DFT results

According to r2SCAN on a learned potential's paths, copper vacancy hopping in orthorhombic copper germanide (path: the easiest) has an activation energy for migration of 0.49 eV.

According to DFT-r2SCAN, InRh2Y2 (011) [Immm] (outermost layer Y, subsurface Rh) has an E_vac − EF of 3.25 eV.

At the DFT-r2SCAN level, a small hole polaron in B2Ba2CaO6 [C2/m] shows an energy gain of the trapped state over the delocalized state of 0.69 eV, an energy level above the valence band maximum of 1.89 eV and a lattice distortion energy of 1.20 eV.

According to DFT-HSE06, the point defect V_O in ordered Hf0.75Ti0.25O2 [P-1] (site 2i at 0.43 0.66 0.92) (remark: further charges may be stable) has a luminescence band width at room temperature for capture of a hole by the defect with charge +1 of 0.71 eV.

According to r2SCAN with HSE06 band edges, the point defect V_Os in osmium ditelluride (OsTe2) [Pnnm] (remark: further charges may be stable) has a charge-state transition level (-1/0) referenced to the VBM of 0.49 eV, a charge-state transition level (-1/0) under the CBM of 0.64 eV, a charge-state transition level (-2/-1) referenced to the VBM of 0.69 eV and a charge-state transition level (-2/-1) under the CBM of 0.43 eV.

At the DFT-HSE06 level, the La_Hf–La_Hf center in hafnia (HfO2) [Pca21] (remark: the host may rearrange around La_Hf–La_Hf(+2); the host may rearrange around La_Hf(+1)) shows a pairing energy for (La_Hf–La_Hf)^•• formed from La_Hf^• + La_Hf^• (positive means attraction) of 0.42 eV.

According to r2SCAN with HSE06 band edges, In vacancy in Bi2In4S9 [P-3c1] (site 4d at 1/3 2/3 0.32, in the growth that favours it most) has a defect formation energy at the valence band maximum (q = +3) of -0.11 eV, a defect formation energy at the valence band maximum (q = +1) of 0.73 eV, a defect formation energy at the valence band maximum (q = -1) of 2.13 eV and a defect formation energy at the valence band maximum (q = -3) of 3.83 eV.

At the DFT-r2SCAN level, S and V on each other's sites in V5S4 [I4/m] (charge: 0) shows a ΔE for site exchange of a nearby atom pair of 5.56 eV.

According to r2SCAN+rVV10, AgAl5Se8 (101) [P-42m] (outermost layer Se, subsurface Se and 2 Al, from the bulk band edges) has an ionization potential of 5.74 eV.

According to DFT-r2SCAN, Ag2GaMg (111) [Fm-3m] (outermost layer Mg, subsurface Ag and, on the other side, outermost layer Ag, subsurface Ga) has an averaged surface energy E_surf of 0.99 J/m² and a half the trace of the mean surface stress tensor (tensile positive) of 0.9 N/m.

According to DFT-r2SCAN, C2N3Sc8 (001) [C2/m] (outermost layer 3 Sc, subsurface Sc) has an E_vac − EF of 4.42 eV.

At the r2SCAN+rVV10 level, BiRb3Se3 (110) [P213] (outermost layer Se, subsurface Rb) shows a displacement of surface selenium atoms away from the middle of the slab of -0.11 Å.